{"formula": "Ga4Pd2Sc", "sg": "R-3m", "xc": "GGA-PBEsol", "remark": "without LO-TO splitting", "maximum zone-center phonon frequency (no LO-TO splitting) [cm-1]": 263}
{"formula": "BaPtSi3", "sg": "I4mm", "case": "-4.5% biaxial strain in the (001) plane", "xc": "r²SCAN", "remark": "without LO-TO splitting", "maximum zone-center phonon frequency (no LO-TO splitting) [cm-1]": 362}
{"formula": "Co3SnY3", "sg": "Cmcm", "xc": "GGA-PBEsol", "remark": "without LO-TO splitting", "maximum zone-center phonon frequency (no LO-TO splitting) [cm-1]": 283}
{"formula": "Re8V", "sg": "I4/mmm", "xc": "PET-OMat-S (machine-learned potential)", "remark": "without LO-TO splitting", "maximum zone-center phonon frequency (no LO-TO splitting) [cm-1]": 227}
{"formula": "Ag5Al2", "sg": "P-1", "xc": "PET-OMat-S (machine-learned potential)", "remark": "without LO-TO splitting", "maximum zone-center phonon frequency (no LO-TO splitting) [cm-1]": 234}
{"formula": "Au3CoTa4", "sg": "P-3m1", "xc": "DFT-LDA", "remark": "without LO-TO splitting", "maximum zone-center phonon frequency (no LO-TO splitting) [cm-1]": 232}
{"formula": "CInTiW", "sg": "P63mc", "xc": "SevenNet-0 (machine-learned potential)", "remark": "without LO-TO splitting", "maximum zone-center phonon frequency (no LO-TO splitting) [cm-1]": 546}
{"formula": "Cs3Te4V", "sg": "I-43m", "xc": "GGA-PBEsol", "remark": "without LO-TO splitting", "maximum zone-center phonon frequency (no LO-TO splitting) [cm-1]": 308}
{"formula": "AsPSb2Sc4", "sg": "P-3m1", "xc": "SevenNet-0 (machine-learned potential)", "remark": "without LO-TO splitting", "maximum zone-center phonon frequency (no LO-TO splitting) [cm-1]": 267}
{"formula": "LaMn2", "sg": "Fd-3m", "xc": "GGA-PBEsol", "remark": "not the ground state; without LO-TO splitting", "maximum zone-center phonon frequency (no LO-TO splitting) [cm-1]": 191}
{"formula": "Mo2SnB", "sg": "R3m", "xc": "PET-OMat-S (machine-learned potential)", "remark": "without LO-TO splitting", "maximum zone-center phonon frequency (no LO-TO splitting) [cm-1]": 624}
{"formula": "AgF6PtRb", "sg": "P312", "xc": "PET-MAD-S 1.6 (machine-learned potential)", "remark": "without LO-TO splitting", "maximum zone-center phonon frequency (no LO-TO splitting) [cm-1]": 588}
{"formula": "Fe4Sn5Si3", "sg": "C2", "xc": "MACE-MPA-0 (machine-learned potential)", "remark": "without LO-TO splitting", "maximum zone-center phonon frequency (no LO-TO splitting) [cm-1]": 350}
{"formula": "C18H10F2N2O4", "sg": "P-1", "case": "at 2 GPa", "xc": "rVV10", "remark": "without LO-TO splitting", "maximum zone-center phonon frequency (no LO-TO splitting) [cm-1]": 3202}
{"formula": "NiAg6", "sg": "R-3m", "xc": "EAM (force field)", "remark": "without LO-TO splitting", "maximum zone-center phonon frequency (no LO-TO splitting) [cm-1]": 162}
{"formula": "YZnIn", "sg": "Imm2", "xc": "PET-MAD-S 1.6 (machine-learned potential)", "remark": "without LO-TO splitting", "maximum zone-center phonon frequency (no LO-TO splitting) [cm-1]": 188}
{"formula": "CdHg2SSe2", "sg": "Imm2", "xc": "MACE-MPA-0 (machine-learned potential)", "remark": "without LO-TO splitting", "maximum zone-center phonon frequency (no LO-TO splitting) [cm-1]": 222}
{"formula": "CaMgRh2Si2", "sg": "P-3m1", "xc": "PET-OMat-S (machine-learned potential)", "remark": "without LO-TO splitting", "maximum zone-center phonon frequency (no LO-TO splitting) [cm-1]": 356}
{"formula": "Al6Co", "sg": "R-3m", "xc": "PET-OMat-S (machine-learned potential)", "remark": "without LO-TO splitting", "maximum zone-center phonon frequency (no LO-TO splitting) [cm-1]": 345}
{"formula": "CeZnMg", "sg": "P63/mmc", "xc": "SevenNet-l3i5 (machine-learned potential)", "remark": "without LO-TO splitting", "maximum zone-center phonon frequency (no LO-TO splitting) [cm-1]": 198}
{"formula": "CI2La2", "sg": "P-3m1", "xc": "BEEF-vdW", "remark": "without LO-TO splitting", "maximum zone-center phonon frequency (no LO-TO splitting) [cm-1]": 401}
{"formula": "Ag5CuO2Te", "sg": "P4/mmm", "xc": "MACE-MPA-0 (machine-learned potential)", "remark": "without LO-TO splitting", "maximum zone-center phonon frequency (no LO-TO splitting) [cm-1]": 561}
{"formula": "O4YYb", "sg": "Cm", "xc": "MACE-MPA-0 (machine-learned potential)", "remark": "without LO-TO splitting", "maximum zone-center phonon frequency (no LO-TO splitting) [cm-1]": 786}
{"formula": "AlGa5P4Sb2", "sg": "Pmm2", "xc": "PET-OMat-S (machine-learned potential)", "remark": "without LO-TO splitting", "maximum zone-center phonon frequency (no LO-TO splitting) [cm-1]": 397}
{"formula": "BeTe2Zn", "sg": "P-4m2", "case": "+1.5% biaxial strain in the (001) plane, other dimensions held", "xc": "GGA-PBEsol", "remark": "without LO-TO splitting", "maximum zone-center phonon frequency (no LO-TO splitting) [cm-1]": 455}
{"formula": "CSi6Sn3", "sg": "Imm2", "xc": "PET-OMAD-S (machine-learned potential)", "remark": "without LO-TO splitting", "maximum zone-center phonon frequency (no LO-TO splitting) [cm-1]": 491}
{"formula": "C18H10Br2N2O4", "sg": "P21/c", "xc": "rVV10", "remark": "doubtful: the cell's symmetry or starting geometry may have kept it from a lower structure; without LO-TO splitting", "maximum zone-center phonon frequency (no LO-TO splitting) [cm-1]": 3135}
{"formula": "Cr2Ta5", "sg": "C2/m", "xc": "GGA-PBEsol", "remark": "without LO-TO splitting", "maximum zone-center phonon frequency (no LO-TO splitting) [cm-1]": 251}
{"formula": "Br6SbTl3", "sg": "Fm-3m", "xc": "WC", "remark": "without LO-TO splitting", "maximum zone-center phonon frequency (no LO-TO splitting) [cm-1]": 183}
{"formula": "Mg3Pb3Cu4In4", "sg": "Cm", "case": "Cm order with 88% unlike pairs", "xc": "PET-OMAD-S (machine-learned potential)", "remark": "without LO-TO splitting", "maximum zone-center phonon frequency (no LO-TO splitting) [cm-1]": 229}
{"formula": "Ag2CuFeO8P2", "sg": "P-4", "xc": "GGA-PBEsol", "remark": "without LO-TO splitting", "maximum zone-center phonon frequency (no LO-TO splitting) [cm-1]": 1016}
{"formula": "CdPbSeTe", "sg": "P2/m", "xc": "PET-OMat-S (machine-learned potential)", "remark": "without LO-TO splitting", "maximum zone-center phonon frequency (no LO-TO splitting) [cm-1]": 126}